Crystal  System  Functional  Remark  Result
antimony-doped SiGe (F-43m) with a dopant concentration of 8.7×10²⁰ atoms/cm³ (3.7% of the germanium replaced)  ordered alloy, neutral dopants in a periodic supercell, undoped r2SCAN lattice parameters, -43m site symmetry  DFT (r2SCAN)  not checked against measurements  average first-shell distance around antimony 2.563 Å; Sb off-centering distance 0.00 Å; mean bond distance between the atom to be replaced and its first neighbours in the perfect host crystal 2.402 Å
amorphous Al₂O₃/amorphous InGa₃Zn₂O₈ heterostructure  O atom (bonded to 1 Al at 1.75 Å, 1 Ga at 1.85 Å and 1 Zn at 1.97 Å; 3.9 Å from the defect's centre; 0.2 Å into the amorphous InGa3Zn2O8 from the interface) at an O vacancy with added 2 H (charge +2; 0.9 Å into the amorphous InGa3Zn2O8 from the interface) in a stack  r2SCAN ΔSCF on HSE06 geometries  atoms' shifts narrowly missed their lab check; one small model of the interface; includes a wider rearrangement of the stack  O 1s CLS vs. the same atom with the defect absent 0.05 eV
MgSiO₃ with an amorphous structure  reaction Si-O + H2O → Si-OH + H-O of one molecule with one Si-O bond, averaged over 3 representative bonds  r2SCAN+rVV10  this method missed its lab check on reaction energies; a learned potential made the glass; the search is unsure in glasses with a metal; at some sites the attacked bond doesn't fully break  net reaction energy E_rxn (reference: molecule in vacuum and empty glass matrix, negative values favorable) 0.64 eV
a fault with a vector of about [0.32 -0.5 0.18], which began as the Al-rich antiphase boundary on (1 0 1) with displacement vector 1/2[1 -1 0] in L12 Al3Sc  -  r2SCAN + Landauer transport  this method missed its lab check on pure metals' clean boundaries; it slid to another displacement vector as it relaxed  area-normalized resistance 0.755 fΩ m²; mean electron reflectivity 30.2 %; Landauer conductance divided by cross-sectional area 0.3998 ×10¹⁵ S/m²